Computed values

We ran r²SCAN on Mo_{Ru} in Ba3ZrRu2O9 (No. 194) (1 out of 4) (remark: doubtful: the cells may be in different spin or electronic states, so their differences needn't come from the stated change) and found that its near-Fermi-level density of states (DOS, window half-width ≈ 0.4 eV) is 0.279 states/eV per atom.
We ran DD-RSH-CAM on V_{S}^0 (site 4 of 7) in CdZn7S7Se (No. 156) (48 atoms per supercell) and found that its theoretical largest energy gap near the Fermi level is 2.285 eV and its theoretical HOMO-LUMO gap is 2.285 eV.
We ran DFT-LDA on Zn_{i}^0 in Cd3ZnS4 (No. 160) (32 atoms per supercell) and found that its theoretical largest energy gap near the Fermi level is 0.293 eV and its theoretical HOMO-LUMO gap is 0.000 eV.
We ran rVV10 on Ga substituting for Zn (site 3 of 3) in Zn3Mo2O9 (P21/m) (1 in 6) and found that its total magnetization of the cell is 0.999 μ_B and its largest local magnetic moment (spin contribution) is 0.391 μ_B.
When Cl_{O} (site 6 of 7) in K3Na3Nb8P5O35 (No. 155) (1 out of 35) is calculated with TM (remark: doubtful: it includes the strain energy of another functional's geometry), the ΔE_sub is 3.57 eV.
We ran GGA-PBEsol on the (10-10) surface of SrMgAl4 (No. 191) (12.0 Å thin film) and found that its work function is 4.11 eV.
We ran HSE on the (10-10) surface of ZrCu2Sn (No. 194) (3.7 Å thin film) and found that its work function is 3.72 eV.
We ran mBEEF on a neutral Cr-on-P antisite (site 1 of 3) in La2CrIr3P4 (P-4m2) (30-atom cell, from the pure elements) (remark: not the ground state; doubtful: it includes the strain energy of another functional's geometry) and found that its formation energy is 2.06 eV.
When the (010) surface of Fr4RbBr5 (No. 71) (3.6 Å thin film) is calculated with r2SCAN+SOC (remark: doubtful: it includes the strain energy of another functional's geometry), the surface formation energy is 0.11 J m-2.
When TaIr2RuSi2 (I4mm) is calculated with r²SCAN, the ρ_calc is 14.62 g/cm3, the average distance from each atom to its closest neighbor is 2.533 Å, the a is 4.062 Å, the unit cell dimension c is 19.89 Å, the average distance from Ru to its 13 nearest neighbors is 2.710 Å and the average distance from Ir to its 13 nearest neighbors is 2.737 Å.
We ran vdW-DF3-opt2 on In_{Sn} in Zr3Sn (No. 221) (1 out of 8) (remark: doubtful: it includes the strain energy of another functional's geometry) and found that its ΔE_sub is 0.49 eV.
When W_{Ti} (site 2 of 2) in Ti4SnC2P (No. 187) (1 out of 16) is calculated with rev-vdW-DF2, the near-Fermi-level density of states (DOS, window half-width ≈ 0.4 eV) is 0.387 states/eV per atom.
We ran TPSS on TaNbC2 (No. 166) and found that its near-Fermi-level density of states (DOS, window half-width ≈ 0.4 eV) is 0.347 states/eV per atom.
When MgTi2O5 (No. 15) is calculated with HSE, the a is 9.967 Å, the unit-cell parameter b is 5.125 Å and the unit cell dimension c is 6.991 Å.
We ran rev-vdW-DF2 on a (001)-oriented film of LaIr4Ge6 (around 9 Å in thickness, indices relative to the ordered structure's axes, outermost Ge exchanged for Pb) and found that its work function is 4.10 eV.
We ran HSE on the (110) surface of Pt5Cu (No. 12) (5.3 Å thin film) and found that its near-Fermi-level density of states (DOS, window half-width ≈ 0.2 eV) is 0.780 states/eV per atom.
We ran AM05 on AgAlSTe (No. 24) and found that its V/N is 25.4 Å³ per atom.
We ran GGA-PBEsol on La2Rh3Co2B4 (Fmmm) and found that its near-Fermi-level density of states (DOS, window half-width ≈ 0.4 eV) is 0.396 states/eV per atom.
When the (010) surface of MgCN2 (Pnma) (6.5 Å film) is calculated with r²SCAN, the conduction band minimum below the vacuum level is 1.55 eV.
When ZrSOI2 (No. 2) is calculated with DFT-LDA (remark: doubtful: it includes the strain energy of another functional's geometry), the formation enthalpy is -1.66 eV per atom.
When V_{Ga}^0 (site 2 of 2) in ZnGa3Al12 (No. 123) (32-atom cell, chemical potentials of the pure elements) is calculated with r²SCAN (remark: doubtful), the formation energy is 0.42 eV.
When Y3O (No. 167) is calculated with DFT-LDA, the near-Fermi-level density of states (DOS, window half-width ≈ 0.4 eV) is 1.097 states/eV per atom.
We ran GFN1-xTB (tight binding) on Zr2Pt4S6AsSe5 (Cm) (far pair) (remark: doubtful: it includes the strain energy of another functional's geometry) and found that its pair binding energy (negative = bound) is 0.215 eV.
We ran OFR2 on NbZrTi2As2 (No. 63) and found that its formation enthalpy is -0.86 eV per atom.